First-principles data

At the DFT (r2SCAN) level, a (01-12) slab of trigonal intermetallic Ta$_{9}$Ir$_{2}$Cu [P-3c1] shows a surface energy of 3.1 J/m2.
According to DFT (r2SCAN), Ba3NF3 [P21/m] has a shear modulus of 21 GPa and a Young's modulus of 54 GPa.
At the DFT (r2SCAN) level, triclinic NaHg$_{2}$O$_{2}$ (sodium mercury oxide) [P-1] shows a volume of 18 Å³/atom.
According to G₀W₀@r²SCAN, orthorhombic Mg$_{2}$AlNbO$_{6}$ (magnesium aluminum niobium oxide) [Pna2$_{1}$] has a theoretical excess of the least direct gap over the band gap by G0W0, before the exciton of 0.00 eV.